Calculated properties

intermetallic Ni2Pt6Al(0001) (space group P-31m, trigonal) by DFT (PBE) → surface energy γ 1.0 J m⁻²
scandium hafnium nitride Sc2Hf9N12 (space group R-3m, rhombohedral) by DFT (r2SCAN) → V/N 12 Å3/atom
cesium aluminum titanium oxide CsAlTiO4 (space group F-43m, cubic) by DFT (r2SCAN) → magnetization M 0.0 μ_B/atom
intermetallic NiBe3 (space group Pm-3m, cubic) by DFT (PBE) → magnetization M 0.0 μ_B/atom
strontium nickel iron oxide Sr2NiFeO6 (space group Fm-3m, cubic) by r2SCAN+U → V/N 11 Å3/atom
cesium tantalum niobium sulfide CsTaNbS4 (space group Pm, monoclinic), (010) facet by DFT (r2SCAN) → electron work function 0.8 eV
vacancy-ordered double perovskite Cs2PdBr6(111), against: TiO2 by r2SCAN+rVV10 → depth of the valence band maximum below the vacuum level in semilocal DFT 6.27 eV, electron affinity (semilocal DFT) 5.54 eV
barium tungsten sulfide BaW2S7 (space group C2, monoclinic) by DD-r2SCANH with spin-orbit coupling → Eg^dir − Eg (DD-r2SCANH) 0.00 eV
intermetallic NpAuPb (space group F-43m, cubic) by DFT (r2SCAN) → V/N 28 Å3/atom
lanthanum iron phosphide LaFe2P2 (space group I4/mmm, tetragonal) by DFT (r2SCAN) → largest atom-resolved magnetic moment 2.34 Bohr magnetons, saturation magnetization 0.00 T, unsigned degree of spin polarisation at EF 0.0 %, E(lowest non-FM order) − E(FM) -107 meV per magnetic atom
thorium gold arsenide ThAuAs (space group Pnma, orthorhombic), (101) facet by r2SCAN+rVV10 → electron work function 4.2 eV
lanthanum magnesium aluminum sulfide La3MgAlS7 (space group P6_3, hexagonal) by DFT (r2SCAN) → density ρ 4.13 g/cm3, E_compound − E_competing phases -15 meV atom⁻¹, cohesive energy 5.30 eV per atom
Ag11Sb (space group P-3m1), (10-11) surface by DFT (r2SCAN) → electron work function 4.2 eV
Mg2MnNi2 (space group I4/mmm) by DFT (PBEsol) → V/N 14 Å3/atom
GaSb as modeled by VASP (mBJ) → bimolecular recombination coefficient B 0.881 10⁻¹⁰ cm³/s, log10 of the phononless electron Auger coefficient -30.16 cm⁶/s, height of the lowest side valley (X or L) 0.156 eV
scheelite-type BaWO4 (space group I41/a) by DFT (r2SCAN) → density ρ 6.33 g/cm3, E_compound − E_competing phases -91 meV atom⁻¹, cohesive energy 6.44 eV per atom [observed: density = 6.4 g/cm³ (tetragonal)]
10^18.5 cm⁻³ Nb-doped MoTe2 from growth at 650 °C and anion share 0.3 by our DFT code (r2SCAN) (remark: in holes, at the solubility limit) → base-10 logarithm of the doping limit per cm³ 20.89
titanium niobium molybdenum boride TiNbMoB6 (space group P-6m2, hexagonal) by DFT (PBEsol) → ΔEf -0.8 eV per atom
intermetallic Be71Al (space group P-62m, hexagonal) by DFT (r2SCAN) → theoretical band-gap energy 0.0 eV
gadolinium platinum germanide GdPtGe (space group Pnma, orthorhombic) by DFT (r2SCAN) → largest atom-resolved magnetic moment 7.06 Bohr magnetons, saturation magnetization 0.00 T, unsigned degree of spin polarisation at EF 0.0 %, E(lowest non-FM order) − E(FM) -7 meV per magnetic atom
Hg2GeO4 (space group Fddd, orthorhombic) by DFT (r2SCAN) → ΔEf -1.0 eV per atom
Li3ZnInS4 (space group Pmn21) by DFT (r2SCAN) → ΔEf -1.2 eV per atom
intermetallic Ir3Zn (space group Imm2, orthorhombic) by DFT (r2SCAN) → ΔEf -0.1 eV per atom
tantalum-doped WS2 containing 30 mol% MoS2, with a dopant concentration of 10^20.7 cm⁻³, after growth in 10^−2 bar of hydrogen at 1100 °C and anion share 0.75 followed by annealing at 500 °C by HSE06 defect energies with mass action (remark: hydrogen from H2 or its compound with the anion, whichever gives it the lower chemical potential) → base-10 logarithm of the hole concentration per cm³ 20.70, μ − μ_sat -0.0444 eV